| crystal | symmetry | system | functional | remark | result | observed |
|---|---|---|---|---|---|---|
| rhombohedral BaTiO<sub>3</sub> | - | - | WC | - | calculated smallest direct gap 2.619 eV | BaTiO3 (P4mm): smallest direct gap 3.05 eV (298 K, optical absorption) |
| LuYO3 | P3m1 | - | GW (G0W0@PBE) | doubtful | calculated smallest direct gap 4.418 eV | - |
| In<sub>2</sub>O<sub>3</sub> | Pbcn, orthorhombic | - | r2SCAN+rVV10 | - | shear modulus (Hill average) 75.91 GPa; Young's modulus (Hill average) 200.8 GPa | In2O3 (phase not stated): Young's modulus 160.03 GPa (film, 298 K, crystallised by plasma bombardment at -800 V bias, on glass, 30 nm indentation depth, nanoindentation) |
| CrN | I4/mmm, tetragonal | ε_[110] = -2.4%, uniaxial | PBEsol | doubtful: it includes the strain energy of another functional's geometry | energy relative to the unstrained cell -2.708 meV/atom | - |
| Ta<sub>5</sub>Ge<sub>3</sub> | I4/mcm, tetragonal | ε_[110] = +1%, uniaxial | PBE | - | lattice constant a 6.690 Å; lattice constant c 12.06 Å; density 13.81 g/cm³; mean distance to the nearest neighbour 2.651 Å; shortest distance from Ge to its first shell of neighbours 2.578 Å; longest distance from Ge to its first shell of neighbours 3.016 Å | unstrained Ta5Ge3 (α, tetragonal, I4/mcm): a = 6.6, c = 12.01 Å |
| ordered Ga<sub>0.5</sub>Al<sub>0.5</sub>Sb | P3m1, trigonal | - | r2SCAN | - | volume 29.2 Å³ per atom | - |
| WMo<sub>3</sub>S<sub>7</sub>Te | P3m1, trigonal | (0001)-plane biaxial strain: +2% | PBE+D3(BJ) | - | volume 18.7 Å³ per atom | - |
| Zr<sub>2</sub>TiN<sub>3</sub> | P2<sub>1</sub>/m, monoclinic | (010)-plane biaxial strain: -2% | PBEsol | - | density of states within about 0.4 eV of the Fermi level 0.346 states/eV per atom; energy relative to the unstrained cell 15.76 meV/atom; mean in-plane stress, positive in tension -11.55 GPa | - |
| MoCoSiGe | Pmm2, orthorhombic | in the MoRuSiGe lattice | PBEsol | - | net magnetic moment 0.03 μB per atom | - |
| MgAl2 | Fd-3m | -0.75% biaxial strain in the (001) plane | PBEsol | - | density of states within about 0.2 eV of the Fermi level 0.346 states/eV per atom; energy relative to the unstrained cell 0.422 meV/atom; mean in-plane stress, positive in tension -0.671 GPa | - |
| YGe<sub>2</sub>SbTe<sub>5</sub> | P3m1, trigonal | under 4 GPa pressure | GLLB-SC | - | mean electron effective mass 0.17 electron masses | - |
| Sc<sub>2</sub>TaVO<sub>8</sub> | I-4, tetragonal | - | vdW-DF2 | - | mean electron effective mass 3.25 electron masses | - |